We ran ωB97M-V//r²SCAN+rVV10 with a CCSD(T) cluster correction on the etch step (*Si)2(*SiH)Si(OH) + HF(g) + HF(g) → (*Si)2(*SiH)SiF + HF(g) + H2O(g) (HF replacing OH, with a second HF as the proton's relay) on Si(100)-(2×1) with mixed OH/H termination, one OH and one H on every dimer, all OH on a common side of the row (simulation cell with a 1.18 nm² cross-section parallel to the surface) (remark: r2SCAN+rVV10 missed its lab check on barriers; a barrierless path may exist; a higher saddle may lie on the way; the saddle covers only a later part of the step) and found that its E_a from the adsorbed state is 0.52 eV, its transition-state energy vs. reactants at infinite separation is -0.46 eV and its overall activation barrier including product desorption (maximum energy increase from any state to a subsequent one) is 0.82 eV. When the reaction O-Hf(NEt2)3* → O-HfH(NEt2)2* + EtN=CHMe (β-hydride elimination; following O-H* + Hf(NEt2)4 → O-Hf(NEt2)3* + HNEt2; the grafted Hf is bonded to one O and one OH of the surface) on hydroxylated α-cristobalite SiO2(101) with 4.9 single silanols per nm² (cell cross-section 1.63 nm² parallel to the surface) is calculated with HSE06-D3(BJ)//r²SCAN+rVV10 (remark: not checked against measurements), the E_act is 1.85 eV.